Task: estimate the MS-PBEl result for the (10-10) surface of MgHfSn2 in R-3m (5.7 Å film) (remark: doubtful).
Answer: density of states within about 0.2 eV of the Fermi level 0.553 states/eV per atom